| compound | space group | case | method | remark | result |
|---|---|---|---|---|---|
| β-gallium(III) oxide | - | manganese substitutional on gallium (MnGa), charge -1, spin 5/2, on the Ga site with 6 O at a mean 2.00 Å, about Cs symmetry, nucleus: Mn with 6 O at 2.06 to 2.25 Å, part of the defect and with the most spin | HSE06 hybrid DFT | transition-metal guests' couplings missed their lab check; the orbital term is left out, and may be large | isotropic hyperfine constant a of ⁵⁵Mn -157 MHz; dipolar part T of the ⁵⁵Mn hyperfine interaction (A∥ = a_iso + 2T) -1.02 MHz |
| gaseous PhPO3H2 | - | name: phenylphosphonic acid | binary-encounter-Bethe (BEB) theory on G0W0 levels//ωB97X-D3(BJ) | not checked against measurements | Maxwellian-averaged ionization rate coefficient at an electron temperature of 2 eV 4.7e-16 m³/s; Maxwellian-averaged ionization rate coefficient at an electron temperature of 3 eV 3.9e-15 m³/s; Maxwellian-averaged ionization rate coefficient at an electron temperature of 5 eV 2.6e-14 m³/s; Maxwellian-averaged ionization rate coefficient at an electron temperature of 10 eV 1.4e-13 m³/s |
| a 6-atom Fe cluster on bare wurtzite ZnO(10-10) | - | lowest flat-lying form | r2SCAN+rVV10 | the flat form isn't level | minimum Fe–Fe distance within the cluster 2.22 Å; closest contact with a surface O atom 1.88 Å; overall charge state of the cluster from Bader charge analysis 1.42 e; μ_spin(cluster), Hirshfeld 19.1 Bohr magnetons; E_adh (vs. isolated cluster at its as-adsorbed geometry, positive if bound) 8.62 eV |
| contact between two silicon-terminated (111) faces of fluorite-phase CoSi2 with 8.2 chlorine atoms per square nanometer in between | - | stacking from bottom to top, close-packed rows parallel, leads aligned | DFT (PBEsol) | the same calculation in r2SCAN missed its lab check; an idealized interface; a lead's crystal is distorted beside the interface; a small or negative work is unsure; a lower structure may exist | separation energy per unit area at the weakest plane 0.09 J m⁻² |
| reaction Ti(CH3CH(CH3)O)* → Ti(CH3C(CH3)O)* + H* on Si/Ti-terminated Ti5Si3(0001) | - | - | optB88-vdW//rev-vdW-DF2 | the same calculation in rev-vdW-DF2 missed its lab check; the program warned about an electronic state | Ea from the adsorbed reactant 0.40 eV |
| thermal ALD of RuSi on Ru/Si-terminated CsCl-type RuSi(110) from Ru(tmm)(CO)3, then SiCl4, then H2 | - | doses: 10 Pa for 2 s then 100 Pa for 10 s then 100 Pa for 10 s, with 5 s purges, tmm: trimethylenemethane | a mean-field microkinetic model on r2SCAN+rVV10//rev-vdW-DF2 (worse than guessing on published processes) | this model missed its lab check; the model has no sink for the precursor's carbon, so any that stays limits growth; some by-products' volatility is assumed; no growth of RuSi, with solid SiO2 favoured; that may be false, as this functional puts deposition too far uphill | net Ru growth per cycle at 200 °C 0.0088 atoms/nm²; net Si growth per cycle at 200 °C 0.013 atoms/nm² |
| Si2N2O | Cmc21 | Al on Si's site next to B on Si's site, charge +1, spin 3/2, about C1 symmetry, nucleus: Al with 1 O at 1.67 Å and 3 N at 1.79 to 1.90 Å, part of the defect, 1.89 Å from the atom with the most spin | HSE06 hybrid DFT | - | aluminum-27 nuclear quadrupole coupling eQV_zz/h -10.4 MHz; ηQ 0.67; spin density integrated over the atom's Voronoi cell -0.003 electrons; s-orbital spin population in the atom's PAW sphere -0.006 electrons; site-projected net spin of p character (PAW sphere) -0.011 electrons; Nd↑ − Nd↓ in the atom's PAW sphere 0.004 electrons |
| α-aluminum oxide | R-3c, rhombohedral | gallium–hydrogen complex (Ga(Al)–H(i)), total spin moment of 0 μB in the -1 charge state and 1 μB in the -2 charge state | HSE06 hybrid DFT | such energies were too low in their lab check | vertical electron photoionization energy of the defect in charge state -2 1.96 eV; Eem for hole capture at q = -2 (vertical, if radiative) 6.15 eV |
| GaF3 (bulk) | R-3c | etch reaction GaF3(s) + H2O(g) → GaF2(OH)(g) + HF(g) | RPBE//r2SCAN+rVV10 | only r2SCAN+rVV10 has a lab check's verdict | overall ΔE per removed atom 1.32 eV |
| Si-H cleavage by NH2O⁻(aq) in Si(OH)3-H | - | 3 additional explicit H₂O, etchant at 1 mol L⁻¹, associative reaction path | LC-ωPBE-D3(BJ)/SMD//B3LYP-D4 | this method missed its lab check | Gibbs free energy of the reactant complex relative to the separated reactants at 25 °C -27.0 kJ/mol; ΔG_TS1 relative to the sum of the isolated reactants (Si–O bond making, T = 25 °C) 14.7 kJ/mol; relative free energy ΔG of the adduct IM1 at 25 °C (separated reactants taken as zero) 3.1 kJ/mol; Gibbs free energy of TS2 (Si–H bond cleavage) relative to the separated reactants at 25 °C 43.4 kJ/mol; G_rel of intermediate 2 after bond scission and attachment of a new group to the center (25 °C, reference: separated reactants) 18.6 kJ/mol; ΔG of the product complex vs. separated reactants (25 °C) -89.3 kJ/mol |
| a-Ga-Zn-O (cation ratio Ga:Zn = 1:2) | - | O atom (bonded to 2 Ga and 1 Zn; 3.61 Å from the defect) (the lower in coupling of 2 such) at an O vacancy (charge +2; the missing O was bonded to 4 Zn; nearest metals Zn at 2.2 Å, Zn at 2.6 Å, Zn at 2.8 Å, Ga at 3.1 Å and Zn at 3.3 Å) | HSE06 on r2SCAN geometries | such values missed their lab check; a learned potential made the glass; includes a lasting rearrangement of the glass; the sign means little, as η is near 1 | C_Q(¹⁷O) -4.27 MHz |
| zinc-blende Si0.5Ge0.5 | - | nickel substitutional on silicon (NiSi), an ordered alloy, charge -2, spin 1, about C3v symmetry, nucleus: Ni with 4 Ge at 2.33 Å, part of the defect and with the most spin | r2SCAN on HSE06 geometries | not checked against measurements | nuclear quadrupole coupling constant e²qQ/h of ⁶¹Ni -34.8 MHz |